Calculated properties

According to RPBE on r²SCAN geometries, Cr_Ru at the (10-11) CTB in Ru (space group P6₃/mmc) (remark: not checked against measurements; this method finds another magnetic state) has a ΔE_seg (smaller-volume site in the fault plane, negative = segregation favored) of -0.239 eV.
At the r²SCAN ΔSCF on r²SCAN+rVV10 geometries level, a C atom (in C3H9Si; bonded to 3 H and Si; one of 3 alike) of reacted SiMe3(NHSiMe3) (split into C3H9Si (on Si) and C3H10NSi (on Si)) on bare Si(100), with buckled dimers (p(2×2)) (coverage 0.85 per nm²) (remark: not checked against measurements; other products may be lower) shows a core-level C 1s binding-energy shift (relative to C bonded to 3 H and Si in gaseous SiMe3(NHSiMe3)) of -0.46 eV, an initial-state part of the C 1s shift (relative to C bonded to 3 H and Si in gaseous SiMe3(NHSiMe3)) of 1.02 eV and a final-state (screening) part of the C 1s shift (relative to C bonded to 3 H and Si in gaseous SiMe3(NHSiMe3)) of -1.48 eV.
At the DFT (PBEsol) level, substitutional Au on the Mo site at the 1/2⟨111⟩ edge dislocation in Mo (space group Im-3m) (b = 1/2⟨111⟩, line direction ⟨112⟩, slip plane (110), defect spacing of 7.7 Å along the line) (remark: the same calculation in r2SCAN missed its lab check in other metals) shows a dislocation binding energy E_b (E_b > 0 means attraction) of 1.05 eV.
According to r2SCAN meta-GGA, an O atom (bonded to 4 Zn; 3.84 Å from the defect) at interstitial H (charge +1; as a hydroxyl; nearest metals Zn at 2.3 Å, In at 2.7 Å, Zn at 2.7 Å, Zn at 2.8 Å and In at 2.8 Å) in amorphous In-Zn mixed oxide with a molar In-to-Zn ratio of 1:3 (remark: such values missed their lab check; a learned potential made the glass) has a ¹⁷O quadrupolar coupling constant C_Q of 2.30 MHz and an asymmetry parameter η of the electric field gradient tensor of 0.78.
At the B3LYP-D4/C-PCM level, the first transition state in the aqueous cleavage of the Ge-O bond of GeH(GeH3)2-OH (a cluster model of germanium) by HF (3 further explicit waters, etchant at 1 mol/L, associative path; at this point: Ge-F forms and 4 H transfers) shows a length of the Ge–O bond to the leaving group of 1.965 Å, a magnitude of the imaginary wavenumber of 458 1/cm, an interatomic distance r(Ge-F) for the developing bond of 2.236 Å and a ∠(forming bond, bond to LG) of 170 deg.
At the r²SCAN+rVV10 level, Y,Ce-codoped m-ZrO₂ (P21/c), 6.25% Y and 3.12% Ce per cation site, compensating V_O on 1.56% of O sites (unstressed, disorder represented by a single Zr₂₉Y₂CeO₆₃ quasirandom cell) shows a mass density ρ of 5.803 g/cm³ and an effective infrared-active mode frequency of 337 1/cm.
According to r²SCAN+rVV10, the reaction Si-H + CH3OH → Si-OCH3 + H2 of one molecule with one Si-H bond in a-SiCN:H with 39 at.% H (modeled as Si₃₆N₂₂C₂₈H₅₄) (at one 1.49 Å bond picked as typical, with the attacked Si bonded to 2 H and 2 C, and the leaving H to 1 Si, with the molecule beside it, before it reacts) (remark: the glass is a bond-switching model) has a Si–H distance for the scissile bond (attacked to departing atom) of 1.50 Å, an interatomic distance from the attacked Si center to the O of the reacting molecule of 3.55 Å, a d(O_molecule–H_transferred) of 0.97 Å and a distance d between the departing hydrogen and the hydrogen being transferred of 1.83 Å.
According to r2SCAN meta-GGA, interstitial Ni in HfO2 (space group Pca21) (in the lowest form on its migration path) (remark: the supercell may bias an open shell's anisotropy; not checked against measurements) has a lowest principal value of the elastic dipole tensor for q = +2, E_F = E_VBM (positive = expansive) of 12.6 eV, an elastic dipole P_mid (intermediate eigenvalue, positive for outward expansion of the crystal), charge +2, E_F = VBM of 15.1 eV and a highest principal component of the elastic dipole tensor, P_max (charge state +2, Fermi level at the valence band maximum, positive for expansion of the host) of 30.1 eV.
According to r2SCAN meta-GGA, S grain-boundary diffusion in the Σ = 11 (113)[1-10] symmetric tilt GB of FCC Cu (remark: this method missed its lab check) has an activation enthalpy of diffusion in the [1-10] direction, including any defect formation enthalpy of 1.27 eV, an activation enthalpy of diffusion in the [33-2] direction, including any defect formation enthalpy of 1.48 eV, a change in diffusion activation energy from bulk to boundary (direction of lowest activation energy) of -0.20 eV and an activation enthalpy of s·δ·D_gb relative to volume diffusion, lowest-energy direction of -0.57 eV.
According to HSE06-D3(BJ)//r²SCAN+rVV10, the reaction O-Zr(C5H5)(NMe2)2* + O3 → O-Zr(C5H5)(NMe2)(NMeCH2-OOOH)* (oxidant's insertion; following O-H* + ZrCp(NMe2)3 → O-Zr(C5H5)(NMe2)2* + HNMe2; the grafted Zr is bonded to one O of the surface) on α-cristobalite SiO2(101) with 4.9 single silanols per nm² (1.63 nm² cell) (remark: not checked against measurements; an electron probably moves on adsorption; the surface has already gained unpaired spins) has an adsorption energy prior to reaction, negative for binding of -0.82 eV.
According to a mean-field microkinetic model on r²SCAN+rVV10//rev-vdW-DF2 (worse than guessing on published processes), thermal AB-cycle ALD of NiSi₂ (A = Ni(PF₃)₄, B = SiH₃Cl) on Si-terminated NiSi₂(111) (doses: 10 Pa for 2 s then 100 Pa for 10 s, with 5 s purges) (remark: this model missed its lab check; no growth of NiSi2; that may be false, as this functional puts deposition too far uphill) has a net GPC (Ni, 100 °C) of 0.00 atoms/nm², a net GPC (Si, 100 °C) of 0.00 atoms/nm², a net GPC (Ni, 200 °C) of 0.00 atoms/nm², a net GPC (Si, 200 °C) of 0.00 atoms/nm², a net GPC (Ni, 300 °C) of 0.00 atoms/nm² and a net GPC (Si, 300 °C) of 0.00 atoms/nm².
At the HSE06 hybrid DFT level, N on O's site in amorphous In-Ga-Zn oxide (In:Ga:Zn = 4:2:3) (at an O site originally bonded to Ga at 1.85 Å, In at 2.09 Å, In at 2.14 Å) (remark: a learned potential made the glass; not checked against measurements, and a related check on crystals missed; a single hole may be bound too weakly; one site in one model; includes a lasting rearrangement of the glass) shows an effective Hubbard correlation energy U of the defect of 0.77 eV.
At the DD-r²SCAN level, a Pt_Si center in 4H-SiC (global-minimum configuration found for each charge state) (remark: the spin is unsure; not checked against measurements) shows an Ω_rel at q = 0 of 6.9 Å³, a rate of change of formation energy with (001) in-plane biaxial tensile strain at charge 0 of -151 meV/%, a strain sensitivity of the defect formation energy under [100] uniaxial tensile stress, signed minimum over orientations (q = 0) of -107 meV/% and a highest slope of formation energy vs. tensile strain among defect orientations, uniaxial stress along [100], charge 0 of -37 meV/%.
At the scalar-relativistic r²SCAN level, an isolated pair of neutral S and Ba atoms (lowest electronic state found, spin-unrestricted) shows a ⟨S**2⟩ at r = 0.25 Å of 6.00, a ⟨S**2⟩ at r = 0.3 Å of 2.65, a ⟨S**2⟩ at r = 0.35 Å of 0.00, a ⟨S**2⟩ at r = 0.4 Å of 0.00, a ⟨S**2⟩ at r = 0.45 Å of 0.00 and a ⟨S**2⟩ at r = 0.5 Å of 2.01.
According to r²SCAN + T-matrix and Boltzmann transport, a Mo_Ga center in zinc-blende GaP (defect conc. 1E20/cm3, q = +1, 2 unpaired e⁻, excl. free-carrier scattering) (remark: this method missed its lab check on dopants that give free carriers; the defect's scattering is probably a little low; leaves out scattering by the defect's spin or reorientation) has a κ_ph at 300 K for a 20 nm phonon-boundary scattering length of 6.83 W/(m K), a κ_ph at 300 K for a 100 nm phonon-boundary scattering length of 16.4 W/(m K) and a κ_ph at 300 K for a 1000 nm phonon-boundary scattering length of 37.6 W/(m K).
At the r²SCAN with semicore states level, an O atom (bonded to 4 In and 1 Zn at 2.21 to 2.38 Å) in amorphous In-Zn mixed oxide with a molar In-to-Zn ratio of 5:1 (quenched sample no. 1, free of defects) (remark: such values missed their lab check; a learned potential made the glass) shows a ¹⁷O quadrupolar coupling constant C_Q of 1.40 MHz.
At the PBE0-D3(BJ)/SMD//B3LYP-D4 level, the aqueous reaction H2O + SiH(OH)(GeH3)2 → SiH(OH)2(GeH3) + GeH4 (undissociated molecules at 1 mol/L in pure water, no explicit solvent) (remark: checked against only a few measurements) shows a ΔG_rxn at 25 °C of -78.6 kJ/mol.
According to HSE06 on r²SCAN geometries, GaAs (F-43m) with Be on 6.25% of the Ga sites (1.4×10²¹ cm⁻³) (periodic array of neutral dopants, at the undoped r2SCAN lattice, no spin-orbit coupling) (remark: not checked against measurements) has an impurity scattering potential for holes (rms matrix element times cell volume) at q = 0.78 Å⁻¹ and 0.29 eV from the valence band edge of 13 eV Å³.
According to scalar-relativistic CCSD(T), an isolated neutral S–Cu atom pair (lowest-lying state found, central collision (b = 0), energy in the centre-of-mass frame) (remark: not checked against measurements) has a closest-approach distance at 1 eV of 1.566 Å, a closest-approach distance at 3 eV of 1.493 Å, a closest-approach distance at 10 eV of 1.340 Å, a closest-approach distance at 30 eV of 1.136 Å, a closest-approach distance at 100 eV of 0.885 Å and a closest-approach distance at 300 eV of 0.687 Å.
At the ωB97X-D3(BJ) level, gaseous SiH2(OSiH3)⁺ (singlet, cation of: dihydrido(siloxo)silicon) shows a zero point energy (ZPE) of 1.266 eV, a harmonic frequency of the softest vibrational mode of 24 1/cm and a harmonic wavenumber of the highest-frequency mode of 2382 1/cm.
At the LAK on r²SCAN geometries level, an O atom (bonded to 2 In and 1 Zn at 1.99 to 2.11 Å) in amorphous InGaZnO4 of low density (5.24 g/cm³) (defect-free, quenched sample 3) (remark: such values missed their lab check; a learned potential made the glass) shows a ¹⁷O quadrupolar coupling constant C_Q of 3.22 MHz.
According to DFT-LDA, wurtzite BeO with Zn on 50% of the cation sites (stress-free, one quasi-random Be24Zn24O48 cell, single domain) (remark: not checked against measurements) has an elastic stiffness coefficient c11 (Voigt notation) of 281 GPa, an elastic stiffness coefficient c12 (Voigt notation) of 134 GPa, an elastic stiffness coefficient c13 (Voigt notation) of 120 GPa, an elastic stiffness coefficient c33 (Voigt notation) of 315 GPa and an elastic stiffness coefficient c44 (Voigt notation) of 70 GPa.
According to ωB97M-V//ωB97X-D3(BJ), the electron-impact fragmentation of CHF₂CH₂ gas into the positive ion CHF₂⁺ and the negative ion CH₂⁻ (parent molecule: 2,2-difluoroethyl radical) (remark: not checked against measurements) has a 0 K thermochemical threshold energy of 12.35 eV.
According to transition-state theory with Eckart tunneling on CCSD(T)//ωB97X-D3(BJ), the vapor-phase conversion of SiH₂(CH₃)₂ and OH into SiH(CH₃)₂ and H₂O by an abstraction mechanism (remark: this method's rates of abstraction were about tenfold off measurements; overstated, as the saddle lies below the reactants) has a log₁₀[k_∞(100 °C)/(cm³ molec⁻¹ s⁻¹)] of -11.0, a log₁₀[k_∞(200 °C)/(cm³ molec⁻¹ s⁻¹)] of -11.0, a log₁₀[k_∞(300 °C)/(cm³ molec⁻¹ s⁻¹)] of -11.1 and a log₁₀[k_∞(400 °C)/(cm³ molec⁻¹ s⁻¹)] of -11.1.
According to rev-vdW-DF2 on r²SCAN+rVV10 geometries, one Ne atom in Nb₂O₅ in the amorphous state (closest guest–host pair Ne···O at 2.56 Å, in one cell's bottleneck, bounded by a ring of 6 Nb plus 6 O and centred 2.04 Å from the nearest atom of the glass without the guest) (remark: not checked against measurements; a learned potential made the glass; bonds of the glass change) has an E_TS − E_gas for permeation (TS: highest point of the easiest path through the glass, gas: free-gas reference state) of 0.32 eV and an energy barrier for diffusion along the easiest path through the glass (highest point minus lowest-energy site) of 0.41 eV.
According to harmonic transition-state theory on rev-vdW-DF2, the reaction NH3* + I* → NH2* + HI* on Si-terminated TaSi2(10-12) (remark: this method missed its lab check on barriers) has a log10 of the site-normalized backward rate constant in s⁻¹ at unit coverages, 300 °C of 7.5.
According to r2SCAN meta-GGA, an O atom (bonded to 4 In; 2.84 Å from the defect) at interstitial H (charge -1; as H on metal; nearest metals Ga at 1.7 Å, In at 1.8 Å, Zn at 2.7 Å, In at 3.2 Å and In at 3.3 Å) in amorphous In-Ga-Zn-O (In:Ga:Zn = 3:1:1) (remark: such values missed their lab check; a learned potential made the glass; usually not the lowest form at this charge) has a ¹⁷O quadrupolar coupling constant C_Q of 1.79 MHz and an asymmetry parameter η of the electric field gradient tensor of 0.45.
At the r2SCAN meta-GGA level, O-vacancy defect near the interface of an amorphous Al₂O₃ film on amorphous InGa₃Zn₂O₈ (3.9 Å deep in a-InGa₃Zn₂O₈ from interface 2, bonded to 2 Ga and 1 Zn, for E_F at the valence band edge of a-InGa₃Zn₂O₈ and O₂ molecules as the reservoir) (remark: one site in one model; a lower structure may be missing; not checked against measurements) shows a ΔH_f (q = +2) of 0.66 eV.
At the optB88-vdW//rev-vdW-DF2 level, the Si-terminated TiSi(210) slab (bulk axes b < c < a) with adsorbed cyclic CH(SiCl₂)CHCHCHCH (remark: the same calculation in rev-vdW-DF2 missed its lab check) shows an E_form using HCl, SiH₄, CH₄ and H₂ gases as references of 2.13 eV.
According to rev-vdW-DF2, Ni(CO)2 adsorbed on Ni(111) has a shortest bond from adsorbate Ni to surface Ni of 2.33 Å, a shortest interfacial C–Ni bond, adsorbate C to surface Ni of 1.91 Å, a longest Ni-C bond length in the adsorbate of 1.98 Å, a longest Ni-O bond length in the adsorbate of 2.07 Å and an intra-adsorbate C–O bond length of 1.24 Å.
According to r²SCAN+rVV10, a tetragonal PbTiO₃(001) film (space group P4mm) between two short-circuited RuO₂-terminated SrRuO₃(001) electrodes (25 cation layers, PbO-terminated, cubic perovskite SrRuO₃ strained to match the film, abrupt interfaces, single domain) (remark: not checked against measurements; carriers spilled into the film in r2SCAN+rVV10, so barriers and fields reflect a pinned band edge, not the interface) has an out-of-plane internal field E_int in the film (positive if parallel to the polarization) of -2.8 MV/cm.
According to ωB97M-V//ωB97X-D3(BJ), dissociative electron ionisation of an isolated SiF₂(SH) molecule giving neutral SiF(SH), F⁺ and 2 outgoing electrons (remark: not checked against measurements) has a 0 K thermochemical threshold energy of 21.89 eV.